DFT results

crystal; symmetry; case; theory; remark; result
(100) cubic Ti4O3N surface; Pm-3m, no. 221; Ti2O2-terminated, with Ti2ON beneath; r2SCAN; -; work function 1.9 eV
(01-11) trigonal RhCu2 surface; P-3m1, no. 164; RhCu2-terminated, with RhCu2 beneath; r2SCAN; -; surface energy γ 1.7 J m⁻²
tetragonal Ba2HfTiO6; P4mm, no. 99; point defect Nb_Hf; r2SCAN with HSE06 band edges; -; "number of unpaired electrons in the +1 charge state 0.00; number of unpaired electrons in the 0 charge state 1; number of unpaired electrons in the -1 charge state 2"
(110) monoclinic LuYO3 surface; C2, no. 5; O-terminated, with YO and Y2O beneath, from the bulk band edges; r2SCAN; -; valence band maximum below the vacuum level 5.0 eV
(110) gamma′-trinickel aluminide surface; Pm-3m, no. 221; terminated by half a plane of Ni, with NiAl beneath; r2SCAN; -; surface energy γ 2.5 J m⁻²
aluminum nitride (AlN); -; V_N-Ga_Al associate; HSE06; -; "trap level Et − Ev (0/-) 4.50 eV; trap depth Ec − Et (0/-) 1.10 eV; trap level Et − Ev (-/2-) 5.21 eV; trap depth Ec − Et (-/2-) 0.39 eV"
triclinic Pd(AsF6)2; P-1, no. 2; -; r2SCAN+rVV10; -; "E_above_hull 0.0 meV atom⁻¹; cohesive energy 3.55 eV per atom; ρ_calc 4.38 g/cm^3"
monoclinic La2ZnPtO6; P21/c, no. 14; point defect Mg_La, growth conditions most conducive to defect formation; r2SCAN with HSE06 band edges; further charges may be stable; "ΔEf(q = 0) with the Fermi energy at the VBM 2.71 eV; ΔEf(q = -1) with the Fermi energy at the VBM 3.13 eV"
rutile SnO2; P42/mnm; Ca on Sn's site; PBE0; the host may rearrange around Ca_Sn(+2); trap level Et − Ev (2+/+) 0.50 eV
β-Si3N4; P63/m; Ge on Si's site next to interstitial O; r2SCAN; -; binding energy (positive = bound) for Ge_Si^{0} + O_i^{0} -> (Ge_Si–O_i)^{0} 0.01 eV
(001) monoclinic Sr3ZnCoO6 surface; C2/c, no. 15; O-terminated, with Sr beneath, from the bulk band edges; r2SCAN+U; -; electron affinity (EA) 3.2 eV
orthorhombic CePtGe; Pmmn, no. 59; pair of Ge_Pt and Pt_Ge antisite defects, charge: 0; r2SCAN; -; formation energy of a close antisite pair 1.27 eV
(0001) trigonal Ba2InRuO6 surface; P-3m1, no. 164; terminated by half a plane of In, with 3 O beneath, from the bulk band edges; HSE06; -; valence band maximum below the vacuum level 5.5 eV
4H-silicon carbide; -; point defect W_Si, on the 2a site, fractional coordinates 0, 0, 0; r2SCAN with HSE06 band edges; -; emission bandwidth at 300 K for hole capture by a center of charge 0 0.43 eV
EuGa2I6; R3; -; r2SCAN+rVV10; -; "exfoliation energy 11.1 meV/Å^2; energy of exfoliation 59 meV atom⁻¹; ionisation energy of the monolayer 4.52 eV"
tetragonal cadmium tin arsenide (CdSnAs2); P-4m2, no. 115; (001) surface, terminated by half a plane of Cd, with As beneath; r2SCAN+rVV10; -; azimuthally averaged tensile surface stress 0.5 N/m
triclinic Ge8Se7S; P-1, no. 2; -; r2SCAN+rVV10 with HSE06 band edges; -; "p-type doping limit above the VBM -0.29 eV; n-type Fermi-level limit below the conduction band edge 0.53 eV"
(001) monoclinic AgMgSn2Te4 surface; P2/m, no. 10; terminated by half a plane of MgSn, with Te beneath; r2SCAN+rVV10; -; "outward displacement of the outermost Mg atoms relative to the slab centre -2.25 Å; outward displacement of the outermost Sn atoms relative to the slab centre -0.01 Å"
(10-1) monoclinic Ca2GaRuO6 surface; P21/c, no. 14; terminated by 2 O, with O beneath; r2SCAN; -; atom-projected moment m of the Ru atoms closest to the surface 1.33 μB
Pd13Ge2; P-1; (11-2) surface, ending in Pd13Ge2 over Pd13Ge2; r2SCAN; -; azimuthally averaged tensile surface stress 2.2 N/m
rock salt sodium iodide; -; Schottky defect pair; RPA+ on r2SCAN's orbitals; -; formation energy for well-separated, fully charged defects 1.77 eV
(100) orthorhombic Cd4Te3S surface; Pmn21, no. 31; Cd-terminated, with 2 Te beneath, from the bulk band edges; HSE06; -; valence band maximum below the vacuum level 5.8 eV
(01-12) rhombohedral Y2Rh3Ge surface; R-3m, no. 166; RhGe-terminated, with Y beneath and, on the other side, Y-terminated, with 2 Rh beneath; r2SCAN; -; "averaged surface energy E_surf 1.56 J m⁻²; average isotropic surface stress (positive = tensile) 2.4 N/m"
ilmenite-type calcium stannate; -; point defect H_i, growth conditions most conducive to defect formation; r2SCAN with HSE06 band edges; further charges may be stable; "ΔEf(q = +1) with the Fermi energy at the VBM -2.17 eV; ΔEf(q = -1) with the Fermi energy at the VBM 6.88 eV"